First-principles data

Task: estimate the PBEsol result for BiAgNa<sub>2</sub> (Cmcm) (remark: without LO-TO splitting).
Answer: highest-frequency Γ mode without LO–TO splitting 184 cm-1